r2SCAN predicts that strontium phosphide (SrP) (space group No. 12) has a mean distance from P to its nearest neighbour of 2.521 Å.
HSE06 predicts that Al2AsB2P3 (space group No. 6) has a mean distance from P to its nearest neighbour of 1.990 Å and a mean distance from As to its nearest neighbour of 2.140 Å.